CdP2 (space group Pna21), Sc substituting for Cd, 1 in 16
functional: DFT-HSE06
remark: doubtful: it includes the strain energy of another functional's geometry
substitution energy: -0.64 eV

CoZnSn (space group Ama2)
functional: MACE-MPA-0 (machine-learned potential)
formation energy: -0.07 eV per atom

yttrium scandium antimonide Y4ScSb5 (space group I4/m), (100)-oriented surface, 4.8 Å film
functional: DFT-HSE06
remark: doubtful: it includes the strain energy of another functional's geometry
surface energy: 0.83 J/m²

ordered In0.75Ga0.25As0.75Sb0.25 (space group Amm2)
functional: DFT-r2SCAN
lattice constant a: 4.329 Å
lattice constant b: 8.635 Å
lattice constant c: 12.23 Å

titanium gallium carbide Ti2GaC (space group R-3m), (11-20)-oriented surface, 9.1 Å film
functional: r2SCAN+SOC
density of states within about 0.2 eV of the Fermi level: 0.650 states/eV per atom

intermetallic Y5RuCu4, film, in (110) orientation,, about 7 Å thick, with Ag for the outermost Cu
functional: DFT (LDA)
density of states within about 0.2 eV of the Fermi level: 0.870 states/eV per atom

intermetallic CoPt3(11-20) surface (space group R-3m), 5.4 Å film
functional: PBEsol+DMFT
largest lasting moment of a d shell in the paramagnet: 1.787 μB
largest instantaneous moment of a d shell: 2.011 μB

platinum nickel boride Pt2Ni3B2 (space group C2/m)
functional: r2SCAN+rVV10
formation energy: -0.24 eV per atom

intermetallic SrCoGa5 (space group P4/mmm), point defect Al_{Ga} (12-fold site), 1 in 20
functional: PET-MAD-S 1.6 (machine-learned potential)
substitution energy: 0.23 eV

Ta5VSn2 (space group P-4m2), Mo substituting for V, 1 in 4
functional: r2SCAN+rVV10
substitution energy: -0.27 eV

scandium copper phosphide ScCu4P2, film, in (11-20) orientation,, about 8 Å thick (on the ordered crystal's own axes)
functional: HSE12
remark: doubtful: this k-mesh is coarse for a metal
work function: 4.08 eV

h-W2N3, point defect As_{N} (3-fold site), 1 in 24
functional: DFT (LDA)
density of states within about 0.4 eV of the Fermi level: 0.355 states/eV per atom

intermetallic CaPd2Zn2 (space group I4/mmm)
functional: DFT-r2SCAN
density of states within about 0.2 eV of the Fermi level: 0.318 states/eV per atom

hafnium germanide HfGe2 (space group P6222), (0001)-oriented surface, 7.0 Å film
functional: DFT-HSE06
work function: 3.76 eV

intermetallic Rh2Pt (space group P-3m1)
functional: HISS
density of states within about 0.4 eV of the Fermi level: 0.951 states/eV per atom

intermetallic ZrCoGa(10-10) surface (space group P-62m), 19.8 Å film
functional: vdW-DF-cx
density of states within about 0.2 eV of the Fermi level: 0.762 states/eV per atom